Computed values

Ca₃Ti₂O₇ (I4/mmm); MACE-MPA-0 (machine-learned potential); ΔHf: -3.22 eV per atom [measured: Ca3Ti2O7 (Cmc21): formation enthalpy -3950.5 kJ/mol (298 K)]
TaNi₆Sn (P4/mmm); DFT (PBEsol); ΔHf: -0.31 eV per atom
MoAu₆Al (P4/mmm); r2SCAN meta-GGA (remark: not the ground state); ΔHf: 0.11 eV per atom
Pb₄Cd₂Se₅Te (P3̄m1); r2SCAN meta-GGA; ΔHf: -0.63 eV per atom
TiTa₂Ir (P4₂/mmc); PET-OMat-S (machine-learned potential); ΔHf: -0.52 eV per atom
CsNa₂BiBr₆ (R3); r2SCAN+D3(BJ)-ATM; ΔHf: -1.63 eV per atom
Ta₄Pt₃ (P6/mmm); vdW-DF-C09; ΔHf: -0.48 eV per atom
Al₄NPAs₂ (P4̄m2); WC (remark: doubtful: it includes the strain energy of another functional's geometry); ΔHf: -0.52 eV per atom